First-principles data

Crystal & Space group & Theory & Result \\
\hline
BaRu$_{2}$O$_{6}$ & Pbam, no. 55 & DFT (r2SCAN) & elastic shear modulus 75.7 GPa; Young's modulus E 194 GPa; Poisson ratio 0.28; D$_{calc}$ 6.22 g/cm^3; bulk modulus (K) 137 GPa; universal anisotropic index 1.2 \\
Cu$_{2}$GeF$_{6}$ & P4$_{2}$/mnm, no. 136 & DFT (r2SCAN) & absorption cross section per unit volume of a small sphere in water from 400 to 700 nm 6.3 μm²/μm³; absorption cross section per unit volume of a small sphere in water from 700 to 1350 nm 3.0 μm²/μm³ \\